Calculated properties

| Formula | Space group | System | Functional | Result |
|---|---|---|---|---|
| cubic NdHg | Pm-3m | - | r2SCAN meta-GGA | formation energy from the elements -0.6 eV per atom |
| hexagonal EuCuBi | P63/mmc | - | r2SCAN meta-GGA | bulk modulus B0 48 GPa |
| cubic MoCr2Co2Be18 | Fd-3m | spin-restricted | r2SCAN meta-GGA | atomic volume 9 Å^3/atom |
| trigonal RbK5O3 | P3m1 | - | r2SCAN meta-GGA | magnetic moment per atom 0.0 μB/atom |